ZrMoN2 (Pnma, No. 62), (010) facet, 7.6 Å film; HSE; work function 3.76 eV